DFT results

When a neutral Bi vacancy in YBiO2F2 (space group P-4m2) (24-atom cell, from the pure elements) is calculated with MACE-MPA-0 (machine-learned potential), the formation enthalpy is 3.75 eV.